Calculated properties

the gas-phase dissociative electron attachment e⁻ + PdF4 → PdF3⁻ + F
functional: ωB97M-V//ωB97X-D3(BJ)
remark: not checked against measurements
thermochemical threshold energy at 0 K: -3.36 eV

gas-phase reaction Ti(SiCl3)(NMe2)3 → Ti(NMe2)3 + SiCl3
functional: a collision-limit estimate on CCSD(T)//PBE0-D3(BJ)
remark: not checked against measurements
log10 of an upper bound on the high-pressure rate constant in s⁻¹ (200 °C): -13.9
log10 of an upper bound on the high-pressure rate constant in s⁻¹ (300 °C): -8.0
log10 of an upper bound on the high-pressure rate constant in s⁻¹ (400 °C): -3.8

surface reaction SiFI2* → SiFI* + I* on the Si-terminated PtSi(011) surface (axes b < a < c)
functional: rev-vdW-DF2
remark: not checked against measurements
reaction energy (each species adsorbed separately): -0.47 eV

Al (space group Fm-3m), free-standing 0.95 nm diameter [111] nanowire, 31 atoms per repeat
functional: r²SCAN
remark: not checked against measurements
excess energy over the bulk crystal (0 K): 0.494 eV/atom
excess energy per nominal surface area (0 K): 1.19 J/m²

interstitial carbon impurity in an asymmetric Σ75 coincidence boundary of fcc rhodium, (3 -4 0)/(2 -11 10), 52.2°, rank 17 among 141 sites, lowest MLIP energy first, solute density 0.92 nm⁻²
functional: RPBE
remark: not checked against measurements
segregation energy from its most stable site in bulk Rh (negative if bound): -0.48 eV

B-doped wurtzite Al0.75Sc0.25N with B on 8.33% of cation sites, film orientation (0001), -1% biaxial strain, Al32Sc12B4N48 simulation cell, one quasi-random structure
functional: r²SCAN+rVV10
volume per cation site: 21.83 Å³
c/a ratio: 1.577
mean internal parameter u: 0.3811
mean in-plane stress (positive if tensile): -3.3 GPa

methylated silica glass (SiCOH) with three Si atoms per methyl group (simulation cell Si30C10O55H30), one CO2 molecule, at the bottleneck of one simulation cell, centered 1.24 Å from the nearest atom of the unperturbed glass, shortest guest–host contact C···H 2.37 Å
functional: transition-state theory on r²SCAN+rVV10
remark: not checked against measurements; the glass is a bond-switching model; one of the path's saddles is unconfirmed, so the barrier may be too low; uncertain by an order of magnitude or more; a real film may be far more permeable
log10 of the permeability in mol/(m s Pa) (that cell's, dilute gas, 200 °C): -17.2
log10 of the permeability in mol/(m s Pa) (that cell's, dilute gas, 400 °C): -16.5

monoclinic C7Lu4 (space group P2_1/c, #14), r²SCAN geometry, a < c < b setting
functional: LAK
remark: its Fermi surface is small, so slight doping could change this greatly; it has a gap, or nearly one, in some functional, so may be no metal
product ρλ of resistivity and mean free path (constant mean free path, from the conductivity's mean over directions): 626 ×10⁻¹⁶ Ω m²

noncentrosymmetric orthorhombic Pca2₁ polymorph of Hf0.5Zr0.5O2, one Hf16Zr16O64 quasi-random supercell as a single-domain (001) film, equibiaxial strain of +1%, Voigt axes set with 1 on the long axis and 3 on the polarization vector counted from the fluorite structure
functional: r²SCAN
remark: not checked against measurements
piezoelectric constant e33: -1.72 C/m²
piezoelectric constant e31: -2.53 C/m²
piezoelectric constant e32: -1.80 C/m²
piezoelectric constant e15: -0.45 C/m²
piezoelectric constant e24: 0.60 C/m²

orthorhombic hafnium dioxide (space group Pca2_1, #29), Mg_i defect, in the lowest-energy configuration along its migration path
functional: PBEsol
remark: not checked against measurements
lowest principal value of the elastic dipole (positive if it expands the crystal) (charge +2, Fermi level at the valence band top): 12.8 eV
middle principal value of the elastic dipole (positive if it expands the crystal) (charge +2, Fermi level at the valence band top): 15.4 eV
highest principal value of the elastic dipole (positive if it expands the crystal) (charge +2, Fermi level at the valence band top): 29.7 eV

gaseous SiH3(CH2Ph), name: (benzyl)silane
functional: binary-encounter-Bethe (BEB) theory on Hartree-Fock orbitals with an ωB97M-V threshold
remark: not checked against measurements
total electron-impact ionization cross section at 70 eV: 19.1 Å²
total electron-impact ionization cross section at 100 eV: 18.4 Å²
total electron-impact ionization cross section at 200 eV: 14.4 Å²
total electron-impact ionization cross section at 500 eV: 8.34 Å²
total electron-impact ionization cross section at 1000 eV: 5.03 Å²

tetragonal B2CIr2La (space group I4/mmm, #139), crystal structure from r2SCAN
functional: HSE06
mean Fermi velocity: 6.82 ×10⁵ m/s

the gas-phase reaction NbCl5(AsH3) → NbCl5 + AsH3
functional: a collision-limit estimate on CCSD(T)//PBE0-D3(BJ)
remark: not checked against measurements
log10 of an upper bound on the high-pressure rate constant in s⁻¹ (200 °C): 12.9

gaseous CoCl2(OH2)⁺, cation of: aquadichlorocobalt
functional: ωB97M-V//ωB97X-D3(BJ)
ground-state spin multiplicity: 5

the reaction CO* → C* + O* on Mo(110) precovered with 12.5 CO per nm², 1.12 nm² cell
functional: harmonic transition-state theory on rev-vdW-DF2
remark: this method missed its lab check on clean surfaces' barriers; the barrier may be too high, as the path starts above the reactants' lowest state
log10 of the forward rate constant in s⁻¹ (200 °C): -4.4
log10 of the forward rate constant in s⁻¹ (300 °C): -1.5
log10 of the forward rate constant in s⁻¹ (400 °C): 0.6
log10 of the backward rate constant in s⁻¹ (300 °C, per site at unit coverages): -7.7
log10 of the reaction probability per collision from the gas (300 °C, if the layer doesn't block it): -8.6

amorphous SiO2 with 4.1 OH/nm², reaction [C5H13O2Si]* + Ru(dmbd)(CO)3 → [C5H13O2Si]Ru(dmbd)(CO)2* + CO (Ru(dmbd)(CO)3 = tricarbonyl(2,3-dimethylbutadiene)ruthenium) at a full inhibitor layer of trimethoxy(propyl)silane (bound by Si(nPr)(OMe)3 + H* → SiC5H13O2* + CH4O; 2.8 per nm²), less one molecule per cell,, 1.45 nm² of surface per supercell
functional: optB88-vdW//r²SCAN+rVV10
remark: not checked against measurements; an unconfirmed saddle; one patch of a glass that a learned potential made; the slab has a lower form
transition-state energy (relative to the separated reactants): 0.79 eV
activation barrier (from the adsorbed state): 1.97 eV

MFM capacitor at V = 0 (film: Pca21 Hf0.5Zr0.5O2 (001), both electrodes: Mo (110)), 8 cation planes thick, ordered alloy, bcc Mo strained to fit the film, abrupt single-domain model, polarization counted from cubic fluorite, with 1/2 O removed for each outermost cation at its top interface, polarized toward the top interface, planes counted from the interface that the polarization points away from
functional: r²SCAN+rVV10
remark: not checked against measurements
mean cation Bader charge in cation plane 1: 2.44 e
mean cation Bader charge in cation plane 2: 2.67 e
mean cation Bader charge in cation plane 3: 2.67 e
mean cation Bader charge in cation plane 4: 2.67 e
mean cation Bader charge in cation plane 5: 2.67 e
mean cation Bader charge in cation plane 6: 2.67 e

additional magnesium atom in the amorphous MgAl2O4 matrix, εF = Eg/2, referenced to the VBM
functional: PBEsol on r²SCAN geometries
remark: not checked against measurements; a learned potential made the glass
most stable charge state: 2 e

rearranged fluorinated wurtzite ZnO(10-10) with surface F, after HF adsorption to a coverage of 3.0 nm⁻², periodic surface cell, 1.34 nm² in area
functional: r²SCAN+rVV10
remark: a rebuilt layer, which a real surface needn't reach
number of broken back bonds in the cell: 19

amorphous Al2O3 with 7.2 OH/nm², reaction O-H* + MoOCl4 → O-MoOCl3* + HCl at a full inhibitor layer of (dimethylamino)trimethylsilane (bound by SiMe3(NMe2) + H* → SiC3H9* + C2H7N; 2.7 per nm²), less one molecule per cell,, at a gas pressure of 10 Pa, in a 1.11 nm² simulation cell
functional: transition-state theory on HSE06-D3(BJ)//r²SCAN+rVV10
remark: not checked against measurements; one patch of a glass that a learned potential made; the slab has a lower form; with estimated vibrations
Arrhenius activation energy of the reaction from the adsorbed state (400 °C): 0.03 eV
log10 of the rate constant of the reaction from the adsorbed state in s⁻¹ (400 °C): 12.0
log10 of the reverse rate constant in s⁻¹ (400 °C): 6.1
log10 of the reaction probability per collision (400 °C): 0.0

amorphous In-Zn-O with In:Zn = 1:3, O vacancy (charge +1; the missing O was bonded to 1 In and 3 Zn; nearest metals In at 1.9 Å, Zn at 2.0 Å, Zn at 2.1 Å, Zn at 2.3 Å and Zn at 3.4 Å)
functional: LAK on r²SCAN geometries
remark: not checked against measurements; a learned potential made the glass; it may ionize in a larger cell; this form is never the stable one in HSE06
standard deviation of the whole ESR pattern from In, Ga and H hyperfine splittings: 337.4 mT
standard deviation of the whole ESR pattern from In, Ga and H hyperfine splittings (without the nucleus that adds most): 13.5 mT
participation ratio of the spin (as a share of a cell of about 150 atoms): 0.057

underdense amorphous InGaZnO4 of density 5.24 g/cm³, H atom (of a hydroxyl; nearest O at 0.974 and 2.39 Å; its O has Ga at 1.94 Å (which has 4 O), Zn at 2.11 Å (4 O), In at 2.24 Å (6 O)) at interstitial H (charge +1; as a hydroxyl; nearest metals Ga at 2.3 Å, Zn at 2.6 Å, In at 2.6 Å, Zn at 3.1 Å and Zn at 3.4 Å)
functional: LAK on r²SCAN geometries
remark: such values missed their lab check, which had only other elements; a learned potential made the glass
quadrupole coupling C_Q of ²H: 0.273 MHz
field-gradient asymmetry η: 0.07

Si0.5Ge0.5(100)-(2×1), with one H on each dimer atom, band of the Si-H stretch of SiH bonded to Ge and two Si (mixed with the Si-H stretch of SiH bonded to two Ge and Si; one mode per cell), 1.2 nm² cell
functional: r²SCAN+rVV10
remark: one random arrangement of the alloy
harmonic wavenumber: 2157 cm-1
anharmonic wavenumber (Morse estimate): 2076 cm-1
harmonic wavenumber with D in place of H: 1552 cm-1

gas-phase reaction WF6 + C6H5OH → W(OC6H5)F5 + HF, second reactant: a molecular model of a phenolic hydroxyl; surface modeled: an oxidised carbon mask, or a resist
functional: transition-state theory with Eckart tunneling on ωB97M-V//ωB97X-D3(BJ)
remark: not checked against measurements
log10 of the reaction probability per collision (100 °C, high-pressure limit): -15.4
log10 of the reaction probability per collision (200 °C, high-pressure limit): -13.4
log10 of the reaction probability per collision (300 °C, high-pressure limit): -12.0
log10 of the reaction probability per collision (400 °C, high-pressure limit): -11.1